Computed values

substitutional Hf on an In site near the amorphous HfO2/amorphous In3GaZn2O8 interface (3.1 Å into the amorphous In3GaZn2O8 from interface 1, at a site bonded to 5 O, Fermi level at the VBM of amorphous In3GaZn2O8, against hcp Hf and tetragonal In) was studied in HISS (remark: one site in one model; a hybrid's energy for a metal is a doubtful reference; not checked against measurements), where its formation energy of the defect with charge q = +1 equals -8.25 eV. Within HSE06+rVV10 on r2SCAN+rVV10 geometries, Re adatom on free-standing O-doped 1H-MoTe2 monolayer (one upper-face Te replaced by O) (remark: the same calculation in r2SCAN+rVV10 missed its lab check) is found to have an adsorption energy at the most stable site, relative to the isolated atom (positive = bound) of 5.28 eV, a penetration transition-state energy vs. free atom of -3.57 eV, an energy relative to an adatom on the pristine sheet at its deepest site of -4.02 eV and a ΔE_TS for passing through the sheet (ref. adatom on pristine sheet) of -2.31 eV. Within HSE06-D3(BJ)//r2SCAN+rVV10 with a CCSD(T) cluster correction, the etch step (*O)3SiBr + HCl(g) → (*O)2SiBrCl + *OH (HCl breaking the Si-O back bond) on hydroxylated (101) face of α-cristobalite (SiO2) bearing 4.9 Q³ silanols per nm² (1.63 nm² slab model) (remark: r2SCAN+rVV10 missed its lab check on barriers) is found to have an activation energy from the adsorbed state of 2.01 eV. Within rev-vdW-DF2//r2SCAN+rVV10, O2 on hydroxyl-covered α-Al2O3 (0001) with μ1-OH and bridging OH densities of 5.1 and 5.1 nm⁻², respectively (undissociated, 0.73 molecules/nm²) (remark: not checked against measurements) is found to have a binding energy to the surface (negative if bound) of -0.07 eV. Within harmonic transition-state theory on optB88-vdW//rev-vdW-DF2, the reaction Cu(dmap)2* → Cu(dmap)* + dmap* on Al-terminated θ-CuAl2(001) precovered with 2.7 CH3CH(CH2)CH3 per nm² (1.83 nm² cell, dmap: 1-dimethylamino-2-propoxide) (remark: the same calculation in rev-vdW-DF2 missed its lab check on clean surfaces' barriers; the surface itself rearranges; the layer rearranges into a higher form than its reference, and a lower one may exist; the search may have missed a lower arrangement of the layer; may be too fast, as any rise to the separated fragments isn't counted) is found to have a log₁₀ of the forward rate constant k_f (s⁻¹) at 200 °C of 12.0, a log₁₀ of the forward rate constant k_f (s⁻¹) at 300 °C of 12.0 and a log₁₀ of the forward rate constant k_f (s⁻¹) at 400 °C of 12.1. The Mg_Al-Sc_Al complex in wurtzite AlN (space group P6_3mc) (charge 0, spin 1/2, about Cs symmetry, nucleus: N with 4 Al at 1.89 Å, 2.9 Å from the atom with the most spin, mean of 2 alike) was studied in PBEsol on HSE06 geometries, where its a_iso(¹⁴N) equals 1.54 MHz, its nitrogen-14 anisotropic hyperfine parameter (A∥ − a)/2 equals 2.92 MHz, its ¹⁴N NQCC equals 0.33 MHz and its Voronoi atomic spin population ρ equals 0.056 electrons. Zn–Se bond cleavage in Zn(OH)(H2O)2-SeH (a cluster model of ZnSe) by HF in aqueous solution (3 added explicit waters, c(etchant) = 1 mol/L, via initial addition of the new group to the metal) was studied in r2SCAN-D4/SMD//B3LYP-D4 (remark: this method missed its lab check; the metal has fewer neighbors than in many solids, so may react far more easily than its film; the metal may hold too few waters; ωB97M-V's barriers on metals are below measured ones), where its Gibbs free energy barrier at 25 °C (largest rise from the reactants or any preceding minimum) equals 59.8 kJ/mol and its decadic logarithm of the Eyring–Polanyi rate per bond in s⁻¹ at 25 °C with etchant at 1 mol dm⁻³ equals 2.3. Ag interstitial in a-Ru46W28N26 (atom relaxed after insertion at the largest voids, unweighted mean over sites) was studied in PBEsol on r2SCAN geometries (remark: not checked against measurements; a learned potential made the glass; the glass settled further at some sites), where its incorporation energy with respect to bulk Ag equals 1.04 eV.